First-principles data

We ran GGA-PBEsol on a neutral Ni vacancy (next to 12 Ni) in FeNi7 (space group I4/mmm) (32-atom cell, Ni-rich) and found that its formation energy is 1.7 eV. When a neutral Mn vacancy defect in MnFeCo2 (space group I-4m2) (32 atoms per supercell, pure elements as reference) is calculated with HSE (remark: doubtful: it includes the strain energy of another functional's geometry), the formation energy is 0.7 eV. When a neutral Zr vacancy in MgZrAuAg (space group F-43m) (32-atom cell, from the pure elements) is calculated with HSE (remark: doubtful: it includes the strain energy of another functional's geometry), the formation energy is 1.6 eV. When a neutral In-on-Al antisite defect (next to 3 P and 1 Sb) in ordered In0.6Al0.4P0.8Sb0.2 (space group Cm) (30 atoms per supercell, pure elements as reference) is calculated with r²SCAN, the formation energy is 0.2 eV. We ran AM05 on a neutral Si vacancy (next to 3 Ru and 6 Zr) in ZrRuSi (space group Cc) (36-atom cell, from the pure elements) (remark: doubtful: it includes the strain energy of another functional's geometry) and found that its formation energy is 4.3 eV. When a neutral Mo-on-Sb antisite defect in HfMoSb (space group I4/mmm) (30 atoms per supercell, pure elements as reference) is calculated with optB88-vdW (remark: doubtful: it includes the strain energy of another functional's geometry), the formation energy is 2.7 eV. When a neutral P vacancy defect (6-fold site) in CaRu6P4 (space group P-6m2) (33 atoms per supercell, pure elements as reference) is calculated with GGA-PBEsol, the formation energy is 4.9 eV. When a neutral N vacancy defect (next to 2 Al, 2 In and 2 Sc) in Sc4In2AlN7 (space group C2/m) (42 atoms per supercell, pure elements as reference) is calculated with SG4, the formation energy is 2.2 eV.